{"compound": "Nb_Ta in a-TaB2", "system": "mean over sites", "method": "RPBE on r2SCAN geometries", "remark": "not checked against measurements; a learned potential made the glass; sites were chosen for an easy hop of the host's atom", "impurity–vacancy binding energy with a neighboring V_Ta (positive values mean attraction) [eV]": 0.00, "migration energy for exchange with a neighbouring Ta vacancy [eV]": 1.73, "vacancy-hop activation energy relative to Ta self-diffusion (migration barrier difference minus binding energy) [eV]": -0.10}
{"compound": "Ag_Ta in a-Ta4N5", "system": "mean over sites", "method": "RPBE on r2SCAN geometries", "remark": "not checked against measurements; a learned potential made the glass; some hops differ from the host atom's; only 2 sites gave a value; sites were chosen for an easy hop of the host's atom", "impurity–vacancy binding energy with a neighboring V_Ta (positive values mean attraction) [eV]": -0.47}